Calculated properties

When CuBr2 [C2/m] is calculated with r²SCAN+rVV10, the theoretical density is 4.95 g/cc, the ΔE vs. competing phases is -91 meV per atom and the energy of cohesion is 2.79 eV/atom. Experiment gives it a density of 4.77 g/cm³ (monoclinic, 298 K) and a cohesive energy of 169 kcal/mol (298 K).